* Ta3W2C5 in C2/m, #12: r²SCAN density of states within about 0.2 eV of the Fermi level 0.342 states/eV per atom
* HgSiCSe, isolated sheet, +6% biaxial strain in its plane: PBEsol+SOC density of states within about 0.2 eV of the Fermi level 0.343 states/eV per atom
* TaV2W3 in Cmmm, #65, +1.5% uniaxial strain along [100]: GGA-PBE density of states within about 0.2 eV of the Fermi level 0.765 states/eV per atom
* Ta3Nb3Ge2 in R32, #155, +0.75% uniaxial strain along [0001]: GGA-PBEsol density of states within about 0.2 eV of the Fermi level 1.211 states/eV per atom, energy relative to the unstrained cell 0.416 meV/atom, uniaxial stress, positive in tension 1.219 GPa
* PbCdTe2 in P-6m2, #187, at 4.5 GPa: revTPSS density of states within about 0.2 eV of the Fermi level 0.452 states/eV per atom
* CuGe2SnO5 in P3m1, #156, -0.75% uniaxial strain along [1-100]: DFT-LDA density of states within about 0.2 eV of the Fermi level 0.280 states/eV per atom
* α-W: DFT-LDA density of states within about 0.2 eV of the Fermi level 0.466 states/eV per atom, mean Fermi velocity 8.247 10⁵ m/s, shear modulus (Hill average) 161.1 GPa, Young's modulus (Hill average) 417.1 GPa, elastic constant C11 571.1 GPa, elastic constant C12 223.1 GPa; vs lab value: shear modulus = 148 GPa (polycrystal, 293 K), Young's modulus = 411 GPa (isotropic), C11 = 512.6 GPa (single crystal, 293 K, ultrasonic), C12 = 203 GPa (bcc, single crystal)
* Ga2CGe in P63/mmc: r²SCAN density of states within about 0.2 eV of the Fermi level 0.187 states/eV per atom
* RuNiAl2 in P4/mmm, +1.6% biaxial strain in the (001) plane: LAK density of states within about 0.2 eV of the Fermi level 0.315 states/eV per atom, mean Fermi velocity 5.824 10⁵ m/s, energy relative to the unstrained cell 7.201 meV/atom, mean in-plane stress, positive in tension 5.479 GPa
* ZrCl3 in P63/mcm, #193: r2SCAN+D3(BJ) (remark: doubtful: the k-points may have missed a band edge, or a crossing of bands) density of states within about 0.2 eV of the Fermi level 0.063 states/eV per atom
* Pt5Rh3 in I4/mmm, +0.5% biaxial strain in the (001) plane: r²SCAN density of states within about 0.2 eV of the Fermi level 1.720 states/eV per atom, energy relative to the unstrained cell 0.716 meV/atom, mean in-plane stress, positive in tension 1.617 GPa
* CsCuI3 in P63/mmc, #194: r2SCAN+rVV10 density of states within about 0.2 eV of the Fermi level 0.894 states/eV per atom
* Zr2WHfSi4 in Pm: SCAN density of states within about 0.2 eV of the Fermi level 0.433 states/eV per atom
* FeCoPd in Pmm2, #25: GGA-PBE density of states within about 0.2 eV of the Fermi level 0.690 states/eV per atom, spin polarisation near the Fermi level -60.71 %, largest spin moment on one atom 2.917 μB
* V3MoO6 in R3, #146: DFT-LDA (remark: doubtful) density of states within about 0.2 eV of the Fermi level 0.378 states/eV per atom, spin polarisation near the Fermi level 13.03 %
* CuSe in P42/mmc, #131: r²SCAN density of states within about 0.2 eV of the Fermi level 0.339 states/eV per atom, mean Fermi velocity 7.594 10⁵ m/s